Simulation summary

r2SCAN meta-GGA gives monoclinic copper gallium sulfide CuGa5S8 (C2, #5) a band centre from the valence band top (filled shells, S 3p) of -3.59 eV.